DFT results

crystal, space group, system, method, result
(001) Ca3InN3 surface, "Cmcm, orthorhombic", 10.0 Å film, r²SCAN, surface energy 0.68 J/m2
Ag3Ba2Bi4Y, "P-4m2, tetragonal", "neutral Bi_Ag (4-fold site), 30-atom cell", r2SCAN+SOC, density of states within about 0.4 eV of the Fermi level 0.324 states/eV per atom
Ru5Sc4Zr, "P4/mmm, tetragonal", -, GGA-PBEsol, volume 16.1 Å³/atom
D88 Si3Ti5, -, "Rh_Ti (8-fold site), 1 in 20", GGA-PBEsol, density of states within about 0.4 eV of the Fermi level 0.738 states/eV per atom